crystal  space group  system  theory  remark  result
AlRh  Pm3̄m, cubic  Cd diffusing by the vacancy mechanism, substitutional on the Al site, paired with V_Al  RPBE on r2SCAN geometries  not checked against measurements; activation energies built on it missed their lab check  E_m (3D) 1.93 eV; highest transition-state energy among the impurity hops, referenced to the ground-state impurity–vacancy complex 1.93 eV
vapor-phase ligand metathesis of SiBr₃CH₃ with Al(CH₃)₃ giving SiBr₂(CH₃)₂ and Al(CH₃)₂Br  -  -  transition-state theory with Eckart tunneling on ωB97M-V//ωB97X-D3(BJ)  not checked against measurements  log10(k_∞/cm³ molecule⁻¹ s⁻¹) at 100 °C -27.5; log10(k_∞/cm³ molecule⁻¹ s⁻¹) at 200 °C -25.0; log10(k_∞/cm³ molecule⁻¹ s⁻¹) at 300 °C -23.3; log10(k_∞/cm³ molecule⁻¹ s⁻¹) at 400 °C -22.1
GaN  -  O replacing N neighboring Li replacing Ga, N↑ − N↓ equivalent to 1 μB at q = 0 and 0 μB at q = -1  DFT (r2SCAN)  such values missed their lab check  effective phonon energy at charge 0, 0/-1 configuration coordinate 26 meV; Franck–Condon relaxation energy in charge state -1 after a vertical transition from charge state 0 0.50 eV; S_HR in charge state -1, from the geometry of charge state 0 9.8; effective phonon energy at charge -1, 0/-1 configuration coordinate 44 meV; emission bandwidth at 0 K for electron capture by a center of charge 0 0.44 eV
Co₂Si  Pnma, orthorhombic  random distribution of interstitial oxygen, c = 6.2/100 per lattice site, FM starting guess, static ions, averaged over current directions  LDA + Kubo-Greenwood on PBEsol geometries  not checked against measurements; may be somewhat high, as the method gives the perfect crystal a resistivity too; unreliable and perhaps mostly an artifact, as the method gives even the perfect crystal a sizable resistivity; the host has few or slow carriers, so it may be off severalfold; any ferromagnetism of this host is weak, and may not be real  spin-up residual resistivity (spin parallel to the initial moments) 260 μΩ·cm; residual resistivity ρ_↓ of the spin channel antiparallel to the initial magnetic moments 370 μΩ·cm